r2SCAN meta-GGA predicts that ordered Hf1.5Ti0.5Ru in Amm2 has a volume per atom of 17.6 A^3/atom. mBEEF gives vanadium-site Cd (Cd_V) in CV2 in P-3m1 (1/18 substitution) an average DOS within approximately ±0.4 eV of the Fermi level of 0.525 states/eV per atom. AM05 predicts that Pd9NiSn2 in P4/mmm (remark: not the ground state; doubtful) has an enthalpy of formation of -0.34 eV atom⁻¹. rev-vdW-DF2 gives InGa3Al2Te6 in Cm an enthalpy of formation of -0.35 eV atom⁻¹.